Calculated properties

| Compound | Symmetry | Method | Result |
|---|---|---|---|
| Fr₂Np₂O₇ | C2/m, No. 12 | r²SCAN | ΔHf -2.8 eV/atom |
| TiTa14Nb | Cmmm | r²SCAN | electronic density of states N(EF) with SO coupling 1.31 per eV per atom; binding energy per atom relative to free atoms (SOC included) 7.25 eV/atom |
| VCuZn | Cmme, No. 67 | r²SCAN | wavelength of the dip in reflectivity 450 nm; R at the reflectance dip 56 % |
| C₁₆H₁₇NO₃S | P1̄, No. 2 | r²SCAN+rVV10 shifted to the HSE06 gap | absorption threshold for vertical transitions at α = 1 μm⁻¹ 3.86 eV; calculated absorption onset energy minus bandgap 0.01 eV; absorption threshold for vertical transitions at α = 10 μm⁻¹ 3.89 eV; optical absorption coefficient for vertical transitions at a wavelength of 589 nm 0.00 per μm; theoretical maximum power conversion efficiency of a 0.5 μm thick solar cell from direct absorption 0.1 % |